Calculated properties

Task: estimate the DFT-PBEsol result for a neutral Co vacancy (next to 11 Co and 1 V) in VCo8 [I4/mmm] (27-atom cell, V-rich) (remark: doubtful).
Answer: ΔE_f 2.08 eV

Task: estimate the r²SCAN+rVV10+SOC result for neutral Ga on the As site (Ga_As) (site 6 of 6) in Ga7PAs6 [R3m, rhombohedral] (42-atom cell, μ_i = μ_i(pure element)) (remark: doubtful: it includes the strain energy of another functional's geometry).
Answer: ΔE_f 2.31 eV

Q: What does DFT (r2SCAN) give for the (010) surface plane of Ti2VSi2Ge [Cmmm, orthorhombic] (12.8 Å thick)?
A: The density of electronic states g(E) within roughly 0.2 eV on either side of the Fermi level is 0.573 states/eV per atom.

Task: estimate the HISS result for the (110) surface of V3Rh2 [I4/mmm] (8.3 Å film).
Answer: density of electronic states g(E) within roughly 0.2 eV on either side of the Fermi level 0.774 states/eV per atom

Q: What does DFT (r2SCAN) give for a neutral Ge-on-Sn antisite (next to 2 Ge and 2 Si) in SnGe2Si4 [Imm2] (28-atom cell)?
A: The average outward displacement of the defect's nearest neighbors is -0.131 Å and the largest displacement magnitude among host-lattice atoms is 0.134 Å.

Q: What does DFT-PBEsol give for the (100) surface plane of ScZrAl [I4mm, tetragonal] (11.0 Å thick)?
A: The E_vac − E_F is 3.56 eV.

Task: estimate the r²SCAN+D3(BJ) result for a two-dimensional crystal of vanadium oxydibromide [Immm, orthorhombic] (1 layer thick).
Answer: ionisation energy 6.74 eV

Q: What does PET-MAD-S 1.6+D3(BJ) (machine-learned potential) give for AgCuAl2S4 [I-42m, tetragonal]?
A: The volume is 19.4 Å3/atom.

Q: What does hybrid DFT (HSE06) give for the (100) surface of CaCo2BP [I4mm] (3.6 Å film) (remark: doubtful: it includes the strain energy of another functional's geometry)?
A: The specific surface energy is 2.08 J/m2.

Q: What does DFT-PBEsol give for the neutral Sc vacancy (V_Sc) (site 2 of 2) in LaYSc6 [P-6m2, hexagonal] (24-atom supercell)?
A: The density of electronic states g(E) within roughly 0.4 eV on either side of the Fermi level is 1.654 states/eV per atom.

Task: estimate the PET-OMat-S+D3(BJ) (machine-learned potential) result for a neutral Se interstitial (Se_i) in Hf2SnS4Se2 [Cm, monoclinic] (27-atom cell, μ_i = μ_i(pure element)).
Answer: ΔE_f 1.37 eV

Task: estimate the DFT-PBEsol result for the neutral Al vacancy (V_Al) (next to 3 P and 1 Sb) in ordered AlP0.5Sb0.5 [R3m, rhombohedral] (72-atom cell, μ_i = μ_i(pure element)) (remark: doubtful).
Answer: ΔE_f 2.45 eV